| Crystal | Space group | Method | Remark | ΔE_f [eV/atom] | experimental value |
|---|---|---|---|---|---|
| Rb2TaNbO6 | Imm2, No. 44 | DFT-r2SCAN | - | -2.76 | - |
| Ba2YZrO6 | C2/m, No. 12 | DFT-HSE06 | - | -3.03 | - |
| In2Ga5AlP8 | P3m1, No. 156 | PET-MAD-S 1.6 (machine-learned potential) | - | -0.48 | - |
| Mo3AsP2 | P-62c | DFT-PBEsol | - | -0.59 | - |
| Ag5InGe | P4/mmm, No. 123 | mBEEF | doubtful: it includes the strain energy of another functional's geometry | 0.02 | - |
| La2YO3 | P-3m1, No. 164 | DFT (LDA) | - | -3.30 | - |
| WMo2Pt | P42/mmc, No. 131 | MACE-MPA-0 (machine-learned potential) | - | -0.12 | - |
| Zr3N | P6322, No. 182 | PET-OMat-S (machine-learned potential) | - | -0.99 | - |
| ZrTi2O | Cmmm, No. 65 | DFT-r2SCAN | - | -1.57 | - |
| HfTi2C3 | P3m1 | DFT-r2SCAN | - | -0.80 | - |
| rock-salt ZrC | Fm-3m, No. 225 | DFT-HSE06 | doubtful: it includes the strain energy of another functional's geometry | -1.01 | formation enthalpy -202.1 kJ/mol (cubic, NaCl-type) |
| γ-Y2Si2O7 | P21/c | DFT-r2SCAN | - | -3.51 | - |
| Mg4STe3 | R3m, No. 160 | DFT-r2SCAN | - | -1.16 | - |
| ZnSiSb2 | I-42d, No. 122 | PET-OMAD-S (machine-learned potential) | - | 0.05 | - |
| VCr2 | I4/mmm, No. 139 | revTPSS | - | -0.07 | - |
| Na2Au2Se3S | Amm2, No. 38 | DFT-PBEsol | - | -0.46 | - |
| SnGe5C2 | R3m, No. 160 | PET-MAD-S 1.6 (machine-learned potential) | - | 0.52 | - |
| Li3VSe2Te2 | Cmm2, No. 35 | DFT-r2SCAN | - | -0.93 | - |
| Ga3Al2P3As2 | Imm2, No. 44 | MACE-MPA-0 (machine-learned potential) | - | -0.47 | - |
| RhPt2Sn | P4/mmm | optB88-vdW | - | -0.35 | - |
| Mg2Cd2S3Se | P3m1 | DFT-PBEsol | - | -1.00 | - |
| Li2InO2F | P-3m1, No. 164 | RPA@r2SCAN | - | -2.33 | - |
| CsRb2Br3F6 | C2/m | PBEsol+D3(BJ) | doubtful: it includes the strain energy of another functional's geometry | -1.92 | - |
| SrPdAu4 | F-43m, No. 216 | MS0 | - | -0.43 | - |